Crystal; System; Method; Remark; Result
OH-terminated amorphous SiO2 (4.1 OH nm⁻²); reaction O-H* + SiMe2Cl2 → O-SiMe2Cl* + HCl (SiMe2Cl2 = dichlorodimethylsilane), lateral cell area: 1.45 nm²; ωB97M-V//r2SCAN+rVV10 with a CCSD(T) cluster correction; "not checked against measurements; one patch of a glass that a learned potential made; the reference surface relaxed to a lower form; the slab has a lower form"; "reaction energy (from the separated reactants to the adsorbed products) -0.69 eV; reaction energy (from the separated reactants to the separated products) -0.45 eV; desorption energy of the gaseous product 0.25 eV"
the reaction Al(Me-amd)* → Al* + Me-amd* on Al/Ir-terminated IrAl(110); Me-amd: N,N'-dimethylacetamidinate; RPBE//rev-vdW-DF2; this method puts whole depositions too far uphill; reaction energy (each species adsorbed separately) 1.64 eV
reaction Ir(chd)* + O* → Ir(cyclo[CH2CHCHCHCHCH])* + OH* on Ir(211); chd: 1,3-cyclohexadiene; optB88-vdW//rev-vdW-DF2; this method puts whole depositions too far uphill; reaction energy (each species adsorbed separately) -0.24 eV
elementary step *MoCl5 + *SiH3 → *MoCl4 + *SiH3Cl on the Mo(111) surface; -; rev-vdW-DF2; this method puts whole depositions too far uphill; reaction energy (each species adsorbed separately) 1.41 eV
elementary step SiBr2Cl* + * → SiBrCl* + Br* on tetragonal MoSi2(112) with Si termination; -; rev-vdW-DF2; not checked against measurements; reaction energy (each species adsorbed separately) -0.39 eV
surface reaction RuCl2(CO)3(ads) + SiI3(ads) → RuCl(CO)3(ads) + SiClI3(ads) on the Ru/Si-terminated (110) surface of CsCl-type RuSi; -; rev-vdW-DF2; this method puts whole depositions too far uphill; reaction energy (each species adsorbed separately) 1.07 eV
Si(111):H (1 H per top Si); etch step (*Si)3Si• + ClF3(g) → (*Si)3SiF + ClF2(g) (the dangling bond taking F from ClF3), periodic slab with a lateral area of 1.15 nm²; HSE06-D3(BJ)//r2SCAN+rVV10 with a CCSD(T) cluster correction; "not checked against measurements; other bonds change too"; "reaction energy (from the separated reactants to the separated products) -3.81 eV; reaction energy (from the separated reactants to the adsorbed products, before desorption) -3.43 eV"
OH-terminated amorphous Al2O3 (7.2 OH nm⁻²); "reaction O-H* + MoCl5 → O-MoCl4* + HCl at a full inhibitor layer of 1-octanethiol (bound by OctSH + OH* → C8H17S* + H2O; 4.5 per nm²), less one molecule per cell,, lateral cell area: 1.11 nm²"; optB88-vdW//r2SCAN+rVV10; "not checked against measurements; one patch of a glass that a learned potential made; the slab has a lower form"; reaction energy (from the separated reactants to the separated products) 1.06 eV
amorphous MoO3 with 4.1 OH per nm² (a model of molybdenum's native oxide); "reaction C3H9Si* + H2O → C3H10OSi + H* at a full inhibitor layer of (dimethylamino)trimethylsilane (bound by SiMe3(NMe2) + H* → SiC3H9* + C2H7N; 2.7 per nm²), 1.46 nm² cell"; HSE06-D3(BJ)//r2SCAN+rVV10; "r2SCAN+rVV10 missed its lab check on layers' densities and losses; one patch of a glass that a learned potential made"; "reaction energy (from the separated reactants to the adsorbed products) -0.22 eV; reaction energy (from the separated reactants to the separated products) 0.59 eV; desorption energy of the gaseous product 0.82 eV"
OH-terminated amorphous HfO2 (6.7 OH nm⁻²); "reaction O-H* + HfI4 → O-HfI3* + HI at a full inhibitor layer of butylphosphonic acid (bound by BuPO3H2 + OH* → PC4H10O3* + H2O; 3.3 per nm²), lateral cell area: 1.19 nm²"; ωB97M-V//r2SCAN+rVV10; "not checked against measurements; one patch of a glass that a learned potential made"; reaction energy (from the separated reactants to the separated products) -1.07 eV
the reaction RhH(PF3)* → Rh(PF3)* + H* on Al/Rh-terminated RhAl(110); -; rev-vdW-DF2; this method puts whole depositions too far uphill; reaction energy (each species adsorbed separately) 0.25 eV
Al(CH3CH(CH2)CH3)3F → Al(CH3CH(CH2)CH3)3 + F (all species adsorbed, Al3Ta(110), Al termination); -; r2SCAN+rVV10//rev-vdW-DF2; this method puts whole depositions too far uphill; reaction energy (each species adsorbed separately) 0.58 eV
clean W(110); reaction HfCp2Me2 → Hf(C5H5)2Me* + Me* (HfCp2Me2 = bis(cyclopentadienyl)dimethylhafnium), lateral cell area: 1.13 nm²; optB88-vdW//r2SCAN+rVV10; not checked against measurements; reaction energy (from the separated reactants to the adsorbed products) -2.39 eV
reaction TiI4* + SiH3* → TiI3* + SiH3I* on Si-terminated C49-TiSi2(021) (axes a < c < b); -; optB88-vdW//rev-vdW-DF2; "this method puts whole depositions too far uphill; the surface itself rearranges"; reaction energy (each species adsorbed separately) 1.02 eV
the reaction SiH3SiH2SiH2* → SiH2SiH2* + SiH3* on Si-terminated MnP-type RhSi(011) (axes b < a < c); -; r2SCAN+rVV10//rev-vdW-DF2; not checked against measurements; reaction energy (each species adsorbed separately) -0.95 eV
elementary step CH3CH2C* → CH3CHC* + H* at the Al/Sc-terminated (111) surface of Al3Sc; -; r2SCAN+rVV10//rev-vdW-DF2; not checked against measurements; reaction energy (each species adsorbed separately) -0.36 eV
elementary step NiHCl* → NiCl* + H* at the Al/Ni-terminated (110) surface of NiAl; -; optB88-vdW//rev-vdW-DF2; this method puts whole depositions too far uphill; reaction energy (each species adsorbed separately) 0.13 eV
decomposition of surface-bound AlHI to surface-bound AlH and iodine adatom on Cu(111); -; RPBE//rev-vdW-DF2; "this method puts whole depositions too far uphill; an adsorbate has partly split"; reaction energy (each species adsorbed separately) -0.03 eV
decomposition of surface-bound SiBr2CH3 to surface-bound CH3 and SiBr2 on silicon-terminated NbSi2(10-12); -; r2SCAN+rVV10//rev-vdW-DF2; not checked against measurements; reaction energy (each species adsorbed separately) -0.10 eV
dissociation of Ta(NH)Cl2* into Ta(NH)Cl* and Cl* on N-terminated ε-TaN(10-11); -; optB88-vdW//rev-vdW-DF2; this method puts whole depositions too far uphill; reaction energy (each species adsorbed separately) -0.13 eV
reaction of adsorbed MoCl5 with adsorbed Si to form adsorbed MoCl4 and adsorbed SiCl on the Si-terminated (110) facet of Mo5Si3; -; RPBE//rev-vdW-DF2; "this method puts whole depositions too far uphill; a bond is so stretched that an adsorbate may be little more than its pieces"; reaction energy (each species adsorbed separately) -1.18 eV
elementary step *CoH → *Co + *H on Co(0001); -; rev-vdW-DF2; this method puts whole depositions too far uphill; reaction energy (each species adsorbed separately) -0.29 eV
the reaction RuO(Me-amd)* → Ru(Me-amd)* + O* on Ru(10-15); Me-amd: N,N'-dimethylacetamidinate; optB88-vdW//rev-vdW-DF2; this method puts whole depositions too far uphill; reaction energy (each species adsorbed separately) -0.25 eV
reaction Al(CH3)2Cl* + TiF4* → Al(CH3)2ClF* + TiF3* on the Al-terminated Al3Ti(110) surface; -; RPBE//rev-vdW-DF2; "this method puts whole depositions too far uphill; an adsorbate has partly split"; reaction energy (each species adsorbed separately) -0.08 eV
reaction AlH2(Cp)* → AlH(Cp)* + H* on Al/Co-terminated CoAl(110); -; RPBE//rev-vdW-DF2; this method puts whole depositions too far uphill; reaction energy (each species adsorbed separately) 0.01 eV
ring-opening step cyclo[C(CH2CH3)(O)CHCHCHCH]* -> CH3CH2C(O)CHCHCHCH* on the Ni(111) surface; -; RPBE//rev-vdW-DF2; not checked against measurements; reaction energy (each species adsorbed separately) -0.07 eV
decomposition of surface-bound RhO(CH2CHCH2) to surface-bound Rh(CH2CHCH2) and oxygen adatom on Rh(111); -; r2SCAN+rVV10//rev-vdW-DF2; "this method puts whole depositions too far uphill; the slab's lower magnetic state isn't used"; reaction energy (each species adsorbed separately) -0.02 eV
formation of HCl* and OH* from H2O* and Cl* on Al-terminated γ-TiAl(110); -; r2SCAN+rVV10//rev-vdW-DF2; "not checked against measurements; the slab's lower magnetic state isn't used"; reaction energy (each species adsorbed separately) 0.43 eV
clean Si0.5Ge0.5(001)-2×1, strained to the lattice of Si (−2.0%); reaction PH3(g) → PH2* + H* (dissociative adsorption) at the two atoms of one dimer (bare Ge and bare Ge), 2.36 nm² cell; HSE06-D3(BJ)//r2SCAN+rVV10; "not checked against measurements; one random arrangement of the alloy"; reaction energy (from the separated reactants to the product) -1.61 eV
otherwise bare Si(001)-(2×1) with one Sn atom immediately beneath the site; reaction Cl* + H* → HCl(g) (recombinative desorption) at the two atoms of one dimer (Si-Cl and Si-H), 2.36 nm² slab cell; rev-vdW-DF2//r2SCAN+rVV10; not checked against measurements; "reaction energy (to the separated products) 2.59 eV; reaction energy (to the adsorbed products, before desorption) 2.34 eV; desorption energy of the gaseous product 0.25 eV"
CNH* ⟶ CN* + H* at the Si-terminated (011) facet of IrSi (lattice constants b < a < c); -; rev-vdW-DF2; not checked against measurements; reaction energy (each species adsorbed separately) 0.36 eV
hydroxylated monoclinic ZrO2(-111), with 4.5 bridging OH per nm²; reaction O-H* + InMe3 → O-InMe2* + CH4 (first ligand exchange), periodic cell with a 1.33 nm² cross section; RPBE//r2SCAN+rVV10; not checked against measurements; "reaction energy (from the separated reactants to the separated products) -1.27 eV; reaction energy (from the separated reactants to the adsorbed products, before desorption) -1.17 eV; desorption energy of the gaseous product -0.10 eV"